DFT results

Q: What does BLYP give for a 2D sheet of CdBr<sub>2</sub> (+2% uniaxial strain in its plane, at right angles to a shortest lattice vector)?
A: The E<sub>vac</sub> − E<sub>CBM</sub> is 4.31 eV.

Task: estimate the LDA result for a sheet of WMoO6 (+1% biaxial strain in its plane) (remark: doubtful).
Answer: E<sub>vac</sub> − E<sub>CBM</sub> 7.68 eV

Task: estimate the LDA result for a 2D sheet of Bi<sub>2</sub>Sb<sub>2</sub>STe<sub>5</sub>.
Answer: E<sub>vac</sub> − E<sub>CBM</sub> 4.51 eV

Q: What does LDA give for a sheet of Pb4Se3Te (remark: doubtful)?
A: The E<sub>vac</sub> − E<sub>CBM</sub> is 3.63 eV.

Task: estimate the r2SCAN result for a 2D sheet of InSe (-0.8% uniaxial strain along a shortest lattice vector).
Answer: E<sub>vac</sub> − E<sub>CBM</sub> 4.24 eV

Q: What does LDA give for a 2D sheet of ordered GeS<sub>1.5</sub>Se<sub>0.5</sub> (on the lattice of Sn2S3Se)?
A: The E<sub>vac</sub> − E<sub>CBM</sub> is 6.30 eV.

Task: estimate the rMS-RPBEl result for a 2D sheet of ordered SnSe<sub>0.5</sub>Te<sub>0.5</sub>.
Answer: E<sub>vac</sub> − E<sub>CBM</sub> 3.46 eV

Task: estimate the PBEsol result for a 2D sheet of AuF (on the lattice of TlF).
Answer: E<sub>vac</sub> − E<sub>CBM</sub> 6.22 eV

Q: What does WC give for a 2D sheet of GaInSSe (+0.75% biaxial strain in its plane)?
A: The E<sub>vac</sub> − E<sub>CBM</sub> is 3.69 eV.

Task: estimate the rMS-RPBEl result for a 2D sheet of ordered PbSe<sub>0.5</sub>Te<sub>0.5</sub>.
Answer: E<sub>vac</sub> − E<sub>CBM</sub> 3.25 eV

Task: estimate the r2SCAN result for a 2D sheet of Sn<sub>2</sub>GeSe<sub>6</sub> (+0.5% biaxial strain in its plane).
Answer: E<sub>vac</sub> − E<sub>CBM</sub> 5.51 eV

Q: What does LDA give for a 2D sheet of MoSnS<sub>4</sub> (+0.8% biaxial strain in its plane)?
A: The E<sub>vac</sub> − E<sub>CBM</sub> is 6.05 eV.

Q: What does LDA give for a sheet of Sn2PtS6?
A: The E<sub>vac</sub> − E<sub>CBM</sub> is 5.11 eV.

Q: What does HSE06 give for a 2D sheet of AlScCl<sub>6</sub> (+1.5% biaxial strain in its plane)?
A: The E<sub>vac</sub> − E<sub>CBM</sub> is 3.72 eV.

Q: What does r2SCAN give for a 2D sheet of CoI<sub>2</sub> (on the lattice of CdI2)?
A: The E<sub>vac</sub> − E<sub>CBM</sub> is 5.11 eV.

Task: estimate the PBEsol result for a 2D sheet of ordered SnSe<sub>0.75</sub>Te<sub>0.25</sub> (+1.5% biaxial strain in its plane).
Answer: E<sub>vac</sub> − E<sub>CBM</sub> 3.59 eV

Task: estimate the HSE06 result for a 2D sheet of ordered GeSe<sub>0.5</sub>Te<sub>0.5</sub>.
Answer: E<sub>vac</sub> − E<sub>CBM</sub> 3.53 eV

Q: What does r2SCAN give for a 2D sheet of B<sub>2</sub>NSb (+0.75% biaxial strain in its plane)?
A: The E<sub>vac</sub> − E<sub>CBM</sub> is 4.34 eV.

Task: estimate the LDA result for a 2D sheet of Pb<sub>5</sub>CdO<sub>6</sub> (on the lattice of CdSn5O6) (remark: doubtful).
Answer: E<sub>vac</sub> − E<sub>CBM</sub> 2.35 eV

Task: estimate the HSE06 result for a sheet of SnGeSe4 (remark: doubtful: this k-mesh is coarse for a metal).
Answer: E<sub>vac</sub> − E<sub>CBM</sub> 5.44 eV

Task: estimate the PBEsol result for a sheet of BiSb3SeTe5 (remark: doubtful).
Answer: E<sub>vac</sub> − E<sub>CBM</sub> 4.32 eV

Task: estimate the HSE06@PBE result for a 2D sheet of SnTe.
Answer: E<sub>vac</sub> − E<sub>CBM</sub> 3.17 eV

Q: What does PBEsol give for a sheet of InCl3?
A: The E<sub>vac</sub> − E<sub>CBM</sub> is 4.17 eV.

Q: What does HSE06@PBE give for a 2D sheet of SnS?
A: The E<sub>vac</sub> − E<sub>CBM</sub> is 2.87 eV.